Relaxed structures from a DFT study of the Se vacancy at the Zn core of the 30° Shockley partial in ZnSe (F-43m)

They can include metastable forms and reference structures, such as a clean host or a free molecule. Learned potentials proposed many of the starting structures, and made any amorphous part.

The defect in the dipole's cell (Se287Zn288, charge -2), relaxed in r2SCAN:
575
Lattice="21.4935 -19.6491 0.9503 20.2659 19.6491 -1.1305 0 0 16.0278" pbc="T T T"
Zn 13.317 10.225 -0.477
Zn 27.254 10.242 -0.508
Se 13.32 12.711 -0.513
Se 27.239 12.678 -0.477
Se 15.696 6.12 -0.393
Zn 18.012 6.932 -0.355
Zn 24.989 6.955 -0.403
Se 17.987 9.393 -0.396
Se 24.947 9.403 -0.425
Zn 20.307 10.211 -0.383
Se 20.307 12.666 -0.367
Zn 15.658 13.503 -0.402
Zn 22.628 13.495 -0.388
Zn 22.765 3.677 -0.261
Se 22.682 6.129 -0.348
Se 22.653 15.944 -0.322
Zn 18.036 16.781 -0.294
Zn 20.646 0.41 -0.085
Zn 27.683 0.4 -0.062
Zn 33.59 0.572 -0.148
Se 25.353 -0.401 -0.048
Zn 13.7 0.392 -0.036
Se 16.172 -3.682 0.146
Zn 18.462 -2.857 0.08
Zn 25.452 -2.85 0.106
Se 30.125 -3.666 0.181
Se 13.922 -6.957 0.337
Zn 30.148 -6.159 0.288
Zn 11.545 -2.864 0.289
Zn 32.49 -3.354 0.405
Zn 9.291 -6.151 0.548
Se 9.271 -3.731 0.616
Se 37.185 -3.682 0.606
Zn 4.714 -2.861 0.75
Se 39.595 -0.412 0.793
Zn 37.274 0.395 0.838
Se 4.787 -0.409 0.855
Zn 2.516 0.421 0.949
Zn 31.409 0.587 0.915
Zn 9.385 0.277 1.047
Se 37.581 2.856 1.108
Zn 5.116 3.67 1.195
Zn 33.074 3.902 1.324
Se 33.066 6.307 1.322
Se 9.819 2.76 1.365
Zn 7.517 6.896 1.391
Se 30.831 2.953 1.472
Se 12.169 6.049 1.523
Zn 28.446 7.005 1.487
Se 14.484 9.384 1.533
Se 28.417 9.441 1.489
Zn 26.088 13.498 1.542
Zn 12.177 3.538 1.584
Se 26.155 6.143 1.6
Zn 14.481 6.902 1.592
Se 21.471 9.395 1.621
Zn 16.807 10.203 1.599
Zn 23.786 10.218 1.586
Se 16.819 12.669 1.599
Se 23.772 12.664 1.608
Zn 19.147 13.487 1.636
Se 16.97 2.858 1.719
Zn 19.274 3.671 1.743
Zn 26.234 3.694 1.655
Se 19.197 6.128 1.657
Zn 21.51 6.942 1.653
Se 19.184 15.944 1.701
Zn 21.515 16.777 1.692
Se 23.941 2.859 1.75
Se 21.833 -0.405 1.932
Se 29.104 -0.326 1.885
Zn 17.164 0.405 1.912
Zn 24.134 0.411 1.914
Se 14.891 -0.418 1.97
Se 24.247 -16.773 2.113
Se 19.646 -3.667 2.092
Se 26.686 -3.642 2.12
Zn 14.978 -2.863 2.138
Zn 21.952 -2.856 2.074
Zn 19.618 -15.948 2.153
Se 19.703 -13.49 2.224
Se 26.66 -13.509 2.223
Zn 22.022 -12.67 2.197
Se 22.048 -10.209 2.213
Zn 24.369 -9.395 2.222
Se 17.394 -6.929 2.233
Se 24.37 -6.93 2.181
Zn 19.7 -6.117 2.178
Zn 26.692 -6.112 2.22
Zn 28.998 -2.762 2.175
Zn 15.127 -12.614 2.327
Se 29.019 -10.264 2.303
Se 15.113 -10.177 2.347
Zn 17.421 -9.373 2.26
Se 31.346 -6.949 2.313
Zn 12.749 -6.131 2.342
Se 12.707 -3.709 2.288
Zn 31.337 -9.437 2.38
Zn 33.692 0.533 2.43
Zn 10.464 -9.388 2.497
Se 10.446 -6.96 2.538
Zn 33.673 -6.13 2.456
Se 33.695 -3.622 2.467
Zn 8.128 -2.83 2.631
Zn 36.082 -2.79 2.607
Se 5.822 -3.718 2.738
Se 36.08 -0.359 2.832
Zn 40.806 0.418 2.798
Se 1.339 -0.413 2.939
Zn 6.002 0.36 2.866
Se 8.216 -0.468 2.975
Zn 36.447 3.734 3.107
Se 6.26 2.835 3.199
Se 34.164 2.927 3.258
Zn 31.902 7.049 3.345
Zn 8.661 3.501 3.38
Se 8.673 6.03 3.399
Se 11.002 9.369 3.445
Zn 29.651 3.744 3.465
Se 29.613 6.185 3.473
Zn 10.988 6.878 3.503
Zn 13.319 10.199 3.528
Zn 27.257 10.237 3.509
Se 13.338 12.679 3.507
Se 27.239 12.673 3.535
Se 13.441 2.803 3.628
Se 15.691 6.115 3.606
Zn 18.007 6.931 3.649
Zn 24.99 6.954 3.606
Se 17.983 9.393 3.607
Se 24.947 9.401 3.586
Zn 20.303 10.212 3.622
Se 20.301 12.667 3.638
Zn 15.668 13.495 3.602
Zn 22.624 13.495 3.619
Se 27.394 2.86 3.669
Zn 15.737 3.646 3.693
Zn 22.767 3.679 3.741
Se 22.683 6.13 3.661
Se 22.648 15.945 3.686
Zn 18.041 16.776 3.713
Zn 27.681 0.422 3.795
Se 20.465 2.861 3.76
Se 11.444 -0.508 3.863
Se 18.35 -0.405 3.933
Se 25.365 -0.407 3.908
Zn 20.643 0.411 3.917
Zn 13.656 0.326 3.977
Se 20.765 -16.778 4.142
Zn 23.095 -15.954 4.119
Se 16.163 -3.674 4.15
Se 23.147 -3.668 4.087
Zn 18.455 -2.854 4.084
Zn 25.465 -2.86 4.099
Se 23.172 -13.491 4.195
Zn 18.566 -12.655 4.236
Zn 25.504 -12.685 4.22
Se 25.53 -10.216 4.229
Zn 20.89 -9.39 4.218
Se 20.874 -6.934 4.183
Se 27.867 -6.94 4.234
Zn 16.215 -6.116 4.237
Zn 23.188 -6.124 4.176
Se 30.203 -3.624 4.203
Se 16.257 -13.465 4.311
Se 18.577 -10.202 4.257
Zn 27.859 -9.416 4.288
Se 13.917 -6.947 4.343
Zn 30.188 -6.109 4.303
Zn 11.561 -2.843 4.33
Zn 13.941 -9.381 4.36
Se 11.623 -10.173 4.498
Zn 32.519 -2.813 4.511
Zn 9.286 -6.137 4.564
Se 9.268 -3.724 4.617
Se 37.196 -3.693 4.608
Se 32.803 -0.362 4.688
Zn 4.711 -2.862 4.76
Se 39.647 -0.416 4.794
Zn 37.349 0.427 4.805
Se 4.785 -0.41 4.877
Zn 2.513 0.419 4.959
Se 37.582 2.873 5.089
Zn 5.102 3.672 5.188
Zn 33.098 3.81 5.252
Se 33.062 6.235 5.325
Zn 30.799 0.638 5.418
Se 9.898 2.765 5.438
Zn 7.509 6.907 5.367
Se 30.782 3.011 5.518
Se 12.186 6.088 5.527
Zn 28.457 6.965 5.502
Se 14.493 9.384 5.542
Se 28.419 9.409 5.499
Zn 26.091 13.504 5.548
Zn 12.208 3.605 5.582
Se 26.157 6.129 5.606
Zn 14.502 6.911 5.598
Se 21.468 9.397 5.628
Zn 16.813 10.205 5.606
Zn 23.784 10.222 5.593
Se 16.821 12.668 5.61
Se 23.772 12.67 5.616
Zn 19.146 13.487 5.645
Se 16.965 2.858 5.721
Zn 19.27 3.671 5.748
Zn 26.232 3.681 5.673
Se 19.193 6.129 5.663
Zn 21.506 6.943 5.66
Se 19.181 15.943 5.713
Zn 21.51 16.776 5.702
Zn 10.27 0.277 5.772
Se 23.942 2.85 5.751
Se 21.84 -0.409 5.925
Se 28.743 -0.42 5.927
Zn 17.166 0.406 5.925
Zn 24.149 0.403 5.898
Se 14.894 -0.423 5.988
Se 24.238 -16.774 6.121
Se 19.64 -3.673 6.092
Se 26.651 -3.677 6.131
Zn 21.945 -2.861 6.072
Zn 19.626 -15.948 6.154
Se 19.705 -13.491 6.231
Se 26.654 -13.507 6.224
Zn 22.024 -12.675 6.204
Se 22.045 -10.215 6.221
Zn 24.366 -9.407 6.23
Se 17.388 -6.939 6.236
Se 24.359 -6.945 6.189
Zn 19.693 -6.123 6.181
Zn 26.681 -6.141 6.229
Zn 14.986 -2.865 6.157
Zn 28.984 -2.885 6.183
Zn 15.115 -12.639 6.324
Se 29.015 -10.259 6.299
Zn 17.413 -9.385 6.264
Se 31.347 -6.959 6.323
Se 12.717 -3.727 6.307
Se 15.104 -10.199 6.351
Zn 31.336 -9.441 6.385
Zn 12.75 -6.15 6.361
Zn 10.457 -9.395 6.521
Se 10.443 -6.968 6.549
Zn 33.674 -6.156 6.463
Se 33.723 -3.69 6.478
Zn 36.062 -2.871 6.631
Se 5.833 -3.706 6.747
Zn 8.155 -2.862 6.652
Zn 33.976 0.48 6.748
Se 36.233 -0.417 6.828
Zn 40.814 0.418 6.817
Se 8.203 -0.44 6.906
Zn 5.962 0.431 6.879
Se 1.341 -0.415 6.952
Zn 36.456 3.707 7.105
Se 6.266 2.874 7.198
Se 34.152 2.892 7.237
Zn 8.665 3.614 7.368
Se 8.663 6.095 7.392
Zn 31.909 7.002 7.356
Se 29.612 6.156 7.508
Zn 10.998 6.882 7.517
Se 11.004 9.367 7.453
Zn 13.323 10.187 7.541
Zn 27.254 10.231 7.508
Se 13.342 12.656 7.52
Se 27.236 12.668 7.537
Se 13.452 2.831 7.633
Zn 29.636 3.713 7.594
Se 15.693 6.118 7.619
Zn 24.989 6.946 7.614
Se 17.981 9.396 7.619
Se 24.945 9.394 7.589
Zn 20.301 10.213 7.632
Se 20.298 12.669 7.649
Zn 15.666 13.478 7.62
Zn 22.62 13.496 7.627
Se 27.367 2.864 7.704
Zn 15.758 3.653 7.708
Se 22.682 6.122 7.664
Zn 18.008 6.934 7.66
Se 22.642 15.947 7.697
Zn 18.042 16.765 7.732
Se 20.465 2.855 7.764
Zn 22.768 3.669 7.75
Se 11.45 -0.463 7.941
Se 18.36 -0.411 7.938
Se 25.288 -0.426 7.94
Zn 20.654 0.405 7.92
Zn 27.569 0.438 7.932
Zn 13.698 0.389 7.979
Zn 23.091 -15.958 8.132
Se 23.117 -3.684 8.091
Zn 18.459 -2.861 8.091
Zn 25.43 -2.88 8.108
Se 20.758 -16.779 8.153
Se 23.171 -13.497 8.204
Zn 18.555 -12.671 8.241
Zn 25.505 -12.696 8.23
Se 25.527 -10.228 8.238
Zn 20.877 -9.402 8.223
Se 27.863 -6.958 8.242
Se 20.858 -6.948 8.189
Zn 16.213 -6.131 8.244
Zn 23.171 -6.14 8.181
Se 16.169 -3.688 8.159
Se 30.209 -3.633 8.218
Se 16.244 -13.491 8.315
Se 18.564 -10.217 8.263
Zn 27.86 -9.436 8.299
Zn 30.182 -6.113 8.308
Zn 11.542 -2.866 8.306
Zn 13.937 -9.404 8.369
Se 13.918 -6.97 8.354
Se 11.623 -10.213 8.506
Zn 32.577 -2.841 8.481
Zn 9.287 -6.154 8.571
Se 9.268 -3.735 8.633
Se 37.202 -3.712 8.64
Se 32.774 -0.405 8.682
Zn 4.705 -2.86 8.766
Se 39.661 -0.426 8.821
Se 4.775 -0.409 8.875
Zn 37.375 0.417 8.871
Zn 2.499 0.417 8.978
Zn 9.382 0.275 9.063
Se 37.566 2.864 9.108
Zn 5.107 3.662 9.211
Zn 33.051 3.723 9.305
Se 33.063 6.163 9.33
Se 9.817 2.757 9.378
Zn 7.511 6.885 9.405
Se 12.167 6.042 9.537
Zn 28.447 6.981 9.513
Se 28.415 9.42 9.502
Se 30.785 2.851 9.578
Zn 12.175 3.534 9.598
Se 26.151 6.131 9.619
Zn 14.481 6.888 9.61
Se 14.488 9.366 9.557
Se 21.467 9.39 9.632
Zn 16.806 10.199 9.62
Zn 23.782 10.214 9.598
Se 16.817 12.666 9.634
Se 23.768 12.661 9.62
Zn 26.083 13.497 9.552
Se 16.971 2.854 9.732
Zn 26.218 3.683 9.721
Se 19.195 6.123 9.669
Zn 21.508 6.936 9.666
Zn 19.143 13.487 9.66
Se 19.174 15.945 9.739
Zn 21.507 16.776 9.717
Se 23.931 2.845 9.768
Zn 19.276 3.665 9.757
Se 21.821 -0.418 9.947
Zn 17.168 0.4 9.925
Zn 24.124 0.397 9.946
Se 14.894 -0.423 9.983
Se 28.708 -0.44 9.955
Se 24.235 -16.778 10.133
Se 19.632 -3.682 10.104
Se 26.604 -3.703 10.13
Zn 21.937 -2.869 10.087
Zn 30.945 0.43 10.102
Zn 19.616 -15.958 10.168
Se 19.694 -13.502 10.238
Se 26.653 -13.518 10.238
Zn 22.014 -12.684 10.21
Se 22.033 -10.225 10.226
Zn 24.353 -9.42 10.234
Se 17.381 -6.952 10.246
Se 24.339 -6.96 10.193
Zn 26.659 -6.162 10.225
Zn 19.685 -6.133 10.19
Zn 14.977 -2.869 10.152
Zn 28.921 -2.892 10.164
Zn 15.104 -12.67 10.336
Se 29.011 -10.279 10.316
Zn 17.403 -9.399 10.272
Se 31.336 -6.978 10.328
Se 12.706 -3.717 10.302
Se 15.097 -10.226 10.36
Zn 31.329 -9.454 10.39
Zn 12.746 -6.14 10.359
Zn 10.461 -9.404 10.524
Zn 33.664 -6.18 10.464
Se 33.712 -3.722 10.485
Se 10.444 -6.974 10.556
Zn 8.124 -2.83 10.645
Se 5.818 -3.719 10.75
Zn 36.046 -2.901 10.655
Zn 33.986 0.416 10.804
Se 36.225 -0.448 10.874
Zn 5.998 0.358 10.882
Zn 40.777 0.409 10.871
Se 8.212 -0.469 10.991
Se 1.319 -0.413 10.977
Zn 36.443 3.699 11.134
Se 6.257 2.832 11.213
Se 34.161 2.847 11.278
Zn 8.659 3.497 11.394
Se 8.67 6.024 11.413
Zn 31.914 6.984 11.354
Se 29.607 6.173 11.503
Zn 10.986 6.871 11.517
Se 10.999 9.359 11.459
Zn 27.25 10.239 11.512
Se 13.342 12.656 11.524
Se 27.236 12.674 11.541
Se 13.441 2.801 11.641
Zn 29.653 3.733 11.572
Se 15.691 6.111 11.626
Zn 24.986 6.949 11.626
Se 17.984 9.388 11.625
Se 24.944 9.397 11.596
Zn 13.319 10.182 11.551
Zn 20.304 10.208 11.637
Zn 15.662 13.494 11.64
Zn 22.625 13.493 11.633
Se 27.382 2.85 11.716
Zn 15.738 3.642 11.708
Se 22.68 6.122 11.674
Zn 18.007 6.926 11.663
Se 20.304 12.663 11.655
Se 22.651 15.943 11.703
Zn 18.02 16.78 11.749
Se 20.464 2.854 11.777
Zn 22.767 3.669 11.768
Se 11.444 -0.509 11.873
Se 18.35 -0.412 11.949
Zn 20.645 0.403 11.94
Se 25.304 -0.422 11.97
Zn 13.657 0.324 11.989
Zn 27.615 0.407 11.996
Zn 23.079 -15.966 12.141
Se 23.117 -3.686 12.103
Zn 18.453 -2.862 12.1
Zn 25.43 -2.873 12.124
Se 20.742 -16.786 12.171
Se 23.159 -13.504 12.212
Zn 25.491 -12.703 12.236
Se 25.512 -10.238 12.244
Zn 20.874 -9.405 12.231
Se 20.856 -6.951 12.197
Se 27.829 -6.981 12.245
Zn 23.169 -6.141 12.19
Se 16.16 -3.684 12.164
Se 30.101 -3.706 12.199
Se 32.147 -0.37 12.199
Se 16.243 -13.499 12.328
Zn 18.551 -12.675 12.251
Se 18.562 -10.222 12.271
Zn 27.841 -9.448 12.302
Zn 30.146 -6.166 12.309
Zn 16.21 -6.128 12.251
Zn 11.561 -2.844 12.342
Zn 32.384 -2.794 12.32
Zn 13.936 -9.403 12.372
Se 13.914 -6.966 12.355
Se 11.628 -10.225 12.505
Zn 9.284 -6.137 12.574
Se 9.268 -3.725 12.628
Se 37.176 -3.691 12.685
Zn 4.711 -2.862 12.774
Se 4.782 -0.411 12.895
Se 39.556 -0.409 12.865
Zn 2.51 0.416 12.983
Zn 37.225 0.43 12.987
Se 37.545 2.87 13.148
Zn 5.1 3.669 13.202
Zn 33.02 3.717 13.325
Se 33.072 6.169 13.334
Zn 7.508 6.902 13.382
Se 9.901 2.767 13.451
Se 12.187 6.089 13.543
Zn 28.442 6.995 13.506
Se 28.414 9.433 13.504
Se 30.77 2.885 13.552
Zn 12.21 3.606 13.596
Se 26.153 6.131 13.624
Zn 14.502 6.913 13.617
Se 14.494 9.387 13.568
Se 21.471 9.394 13.64
Zn 16.816 10.203 13.624
Zn 23.786 10.221 13.605
Se 16.825 12.666 13.636
Se 23.776 12.669 13.627
Zn 26.093 13.505 13.558
Se 16.965 2.856 13.736
Zn 26.241 3.678 13.722
Se 19.194 6.125 13.677
Zn 21.507 6.94 13.673
Zn 19.151 13.486 13.662
Se 19.186 15.941 13.73
Zn 21.514 16.776 13.717
Zn 10.275 0.278 13.784
Se 23.942 2.851 13.78
Zn 19.27 3.668 13.763
Zn 17.166 0.405 13.938
Se 14.894 -0.424 14
Se 21.833 -0.412 13.96
Se 28.869 -0.369 13.985
Zn 24.14 0.403 13.962
Se 24.235 -16.777 14.137
Se 19.638 -3.677 14.112
Se 26.626 -3.683 14.145
Zn 21.944 -2.863 14.098
Zn 28.923 -2.799 14.137
Zn 19.603 -15.96 14.187
Se 19.691 -13.501 14.249
Se 26.652 -13.511 14.239
Zn 22.012 -12.683 14.22
Se 22.035 -10.222 14.235
Zn 24.356 -9.414 14.243
Se 24.345 -6.952 14.202
Zn 19.69 -6.127 14.199
Zn 26.665 -6.144 14.232
Zn 14.987 -2.866 14.17
Zn 15.105 -12.658 14.344
Se 29.013 -10.266 14.315
Zn 17.407 -9.393 14.28
Se 31.337 -6.966 14.332
Se 17.385 -6.946 14.251
Se 12.718 -3.727 14.318
Se 15.101 -10.215 14.365
Zn 31.336 -9.449 14.397
Zn 12.751 -6.15 14.37
Zn 33.657 -6.123 14.426
Se 33.655 -3.616 14.373
Zn 31.274 0.509 14.391
Zn 10.461 -9.398 14.514
Se 10.445 -6.97 14.552
Zn 8.159 -2.86 14.663
Zn 36.004 -2.783 14.672
Se 5.838 -3.706 14.758
Zn 40.795 0.414 14.844
Se 8.209 -0.438 14.917
Se 35.853 -0.344 14.941
Zn 5.97 0.434 14.889
Se 1.326 -0.414 14.97
Se 6.272 2.877 15.21
Zn 36.442 3.725 15.179
Zn 31.912 7.025 15.331
Se 34.134 2.948 15.352
Zn 8.671 3.619 15.382
Se 8.667 6.1 15.408
Zn 29.677 3.791 15.525
Se 29.607 6.22 15.502
Zn 11.002 6.89 15.532
Se 11.006 9.38 15.469
Se 13.453 2.833 15.647
Se 27.415 2.859 15.719
Zn 15.759 3.655 15.722
Se 20.463 2.86 15.781
Se 11.453 -0.461 15.953
Se 18.355 -0.408 15.955
Zn 23.09 -15.956 16.146
Se 23.138 -3.67 16.113
Se 20.759 -16.781 16.171
Se 23.168 -13.495 16.218
Zn 25.502 -12.696 16.244
Zn 20.882 -9.394 16.239
Se 20.868 -6.938 16.205
Zn 23.182 -6.126 16.2
Se 16.245 -13.473 16.341
Zn 18.555 -12.661 16.261
Se 18.57 -10.208 16.279
Se 25.522 -10.228 16.252
Zn 27.853 -9.446 16.312
Se 27.838 -6.968 16.254
Zn 16.218 -6.124 16.257
Zn 13.942 -9.391 16.377
Se 11.629 -10.189 16.503
